Computed values

W-Mo compound W₃Mo (Pm3̄m) by EAM (force field) => mean atomic volume 17.4 Å³/atom
C (Cmcm) by GFN1-xTB (tight binding) => lowest zone-centre optic mode frequency (negative when imaginary) 234.4 1/cm